First-principles data

When Ba8Te3SeH8 [C2/m] is calculated with PBEsol, the theoretical bandgap energy is 1.59 eV.
We ran MN12-SX on C8H4N2Se2 [P21/c] and found that its theoretical bandgap energy is 3.72 eV.